Simulation summary

## ScN, thin (110)-oriented layer, film thickness ~10 Å
DFT-LDA results
ionization potential: 3.67 eV

## CaAl2Si2-type BaCd₂As₂, (101̄1) slab, 13.9 Å thin film
r²SCAN results
ionization potential: 4.52 eV

## W2Se3S (Cm), sheet, 1 layer
DFT-LDA results
ionization potential: 5.58 eV

## Y₂Bi₂Se₃Te₃ (Cm), atomically thin sheet, number of layers: 1
PBE0@PBE results
remark: doubtful
ionization potential: 5.95 eV

## ZnCd₃Se₄ (I4̄2m), atomically thin sheet, N = 2 layers
HSE06@PBE results
ionization potential: 6.42 eV

## Rb₃Bi (P6₃/mmc), (0001) slab, 5.8 Å thin film
WC results
ionization potential: 1.27 eV

## SnF₄ (I4/mmm), atomically thin sheet, N = 3 layers
DFT-LDA results
ionization potential: 10.98 eV

## Sb₂SSeTe, neutral V_S in a sheet, 35-atom supercell
GGA-PBEsol results
remark: doubtful
ionization potential: 5.08 eV

## SrBiS₂F (P4/nmm), atomically thin sheet, N = 2 layers
optB88-vdW results
ionization potential: 5.46 eV

## Li₂TaNbO₆ (R3̄), (112̄0) slab, 10.3 Å thin film
HSE06@PBE results
ionization potential: 8.18 eV

## SiC (P6₃/mmc), (101̄0) slab, 4.9 Å thin film
PBE+rVV10L results
ionization potential: 5.84 eV
measured: SiC (cubic, F-43m): ionisation energy 7 eV (photoemission threshold)

## rocksalt RbH (Fm3̄m), (110) slab, 12.6 Å thin film
GGA-PBEsol results
ionization potential: 3.16 eV

## InGaSe₂, atomically thin sheet
revPBE results
remark: doubtful
ionization potential: 5.81 eV

## InAlS3 (Cm), sheet, 1 layer
revPBE+D3 results
remark: doubtful
ionization potential: 6.55 eV

## hexagonal-diamond Ge (P63/mmc), (0001) surface, 10.0 Å film, hydrogen-capped
RPBE results
ionization potential: 3.88 eV

## Sn3SiS8 (C2/m), sheet, 2 layers
HSE06@PBE results
ionization potential: 7.12 eV